Simulation summary

With DFT-r2SCAN, we obtain for the Σ5 (670)/(9-20)[001] asymmetric tilt grain boundary in fcc Rh a d_min(Rh-Rh) of 2.39 Å.